the reaction Co(tmeda)Cl2* → CoCl2* + tmeda* on Si-terminated CoSi2(111) precovered with 6.1 I per nm² (1.49 nm² cell, tmeda: tetramethylethylenediamine) was studied in harmonic transition-state theory on rev-vdW-DF2 (remark: this method missed its lab check on clean surfaces' barriers; the layer rearranges into a higher form than its reference, and a lower one may exist; the search may have missed a lower arrangement of the layer; getting through the layer probably has a higher barrier; may be too fast, as any rise to the separated fragments isn't counted), where its common logarithm of the reaction probability per surface collision from the gas phase at 300 °C, layer blocking not included equals -4.6. substitutionally Ce-doped MgZnO2 (Pmc21), Ce_Zn on 3.12% of the Zn sites, 6.6×10²⁰ cm⁻³ (ordered alloy supercell, periodic charge-neutral doping, pristine r2SCAN lattice constants, SOC not included) was studied in LAK on r²SCAN geometries (remark: not checked against measurements), where its electron Fermi energy (E_F − E_c) from the unperturbed host band structure at the same carrier concentration equals 0.740 eV and its N(E_F) of the undoped host with rigid bands filled to the same electron concentration equals 1.6e+21 per eV per cm³. Ge on C's site next to S on C's site in C (Fd-3m) (charge -1, spin 1/2, about Cs symmetry, nucleus: C with 4 C at 1.53 to 1.55 Å, 2.36 Å from the atom with the most spin, mean of 2 alike) was studied in r²SCAN on HSE06 geometries, where its local spin population from Voronoi analysis equals 0.017 electrons. an additional O atom in a-W2C (most stable position in a single cell, tungsten neighbors at 2.08, 2.14, 2.14 and 2.15 Å) was studied in r2SCAN (remark: a learned potential made the glass), where its O vib. freq. (lowest of 3, fixed host) equals 448 cm^-1, its frozen-host O vibrational frequency ν_2 (second of three in ascending order) equals 489 cm^-1 and its ω_max of the three O vibrational modes in the frozen-host approximation equals 532 cm^-1.